formula  space group  functional  result
CdTlRbBr6  P312  r2SCAN+rVV10  distance to the convex hull 31 meV atom⁻¹; cohesive energy Ec 2.53 eV atom⁻¹; crystal density 4.52 g cm⁻³; ΔHf (incl. SOC) -1.031 eV atom⁻¹
GaTi6P2  P-62m  r²SCAN  position of the reflectivity dip 510 nm; dip reflectance 40 %
C40H16Br2N8O2  C2  r2SCAN+rVV10  V/N 11.9 Å³/atom
Zr2RhZn  P4/mmm  r²SCAN  modulus of rigidity 35.9 GPa; Young's modulus 99.1 GPa; Poisson's ratio 0.38; crystal density 8.09 g cm⁻³; B 140 GPa; universal anisotropy index A^U 0.31
Au2Ca2Ba  Cmc21  r²SCAN  C44 11.3 GPa; C55 11.6 GPa; C66 16.9 GPa
Al4NiCa2Si2  I4/mmm  r²SCAN  formation energy -0.53 eV atom⁻¹
Ta3WRu2  P4/mmm  r²SCAN  ρλ along the worst axis 25.9 ×10⁻¹⁶ Ω m²; transport spin polarization Pt 10 %
C19H17NO2  P-1  r2SCAN+rVV10  EFG tensor eigenvalue Vzz for N -6.27 ×10²¹ V/m²; quadrupole asymmetry parameter for nitrogen 0.26; magnitude of e²qQ/h at the N site 3.10 MHz; position of the highest-frequency peak in the nitrogen NQR spectrum 2.52 MHz
NiSr2O4  Fd-3m  r2SCAN+U  K0 102 GPa
KNaTeF6  P312  r²SCAN  distance to the convex hull 97 meV atom⁻¹; cohesive energy Ec 3.61 eV atom⁻¹; crystal density 3.09 g cm⁻³; ΔHf (incl. SOC) -2.552 eV atom⁻¹
tetragonal perovskite VZnBi2O6  -  r2SCAN+U  number of electrons in occupied 6s states per Bi atom 1.8; bismuth 6s band centre (filled states only, valence band top at zero) -9.29 eV; number of electrons in occupied 6p states per Bi atom 1.4; bismuth 6p band centre (filled states only, valence band top at zero) -4.45 eV; number of electrons in occupied 3d states per Zn atom 9.9; zinc 3d band centre (filled states only, valence band top at zero) -5.26 eV
NiSc  Pm-3m  r²SCAN  modulus of rigidity 48.9 GPa; Young's modulus 129 GPa; Poisson's ratio 0.32; crystal density 5.53 g cm⁻³; B 117 GPa; universal anisotropy index A^U 0.01
AlK2CsAs2  Ibam  r2SCAN+rVV10  magnitude of e²qQ/h at the K site 4.93 MHz; position of the highest-frequency peak in the potassium NQR spectrum 2.57 MHz; EFG tensor eigenvalue Vzz for Al -0.37 ×10²¹ V/m²; quadrupole asymmetry parameter for aluminum 0.92; magnitude of e²qQ/h at the Al site 1.33 MHz; position of the highest-frequency peak in the aluminum NQR spectrum 0.356 MHz
MnW2B2  Immm  r²SCAN  partial DOS of W 5d states at EF per eV and W atom 0.54; partial DOS of Mn 3d states at EF per eV and Mn atom 0.94; partial DOS of B 2p states at EF per eV and B atom 0.091
SnSe  R3m  r2SCAN+rVV10 shifted to the HSE06 gap  theoretical absorption onset relative to the band gap 0.01 eV; lowest photon energy with direct absorption coefficient α_dir ≥ 10 μm⁻¹ 0.58 eV; direct optical absorption coefficient α at λ = 589 nm 78 per μm; ideal solar cell efficiency η (thickness L = 0.5 μm, direct absorption) 1.2 %
Pd5MnSb  P4/mmm  r²SCAN  K0 148 GPa